DFT results

c-boron nitride (ε_[111] = +1.5%, uniaxial) was studied in PBE+D4, where its min. optical phonon freq. at Γ (imag. as negative) equals 1001 cm⁻¹.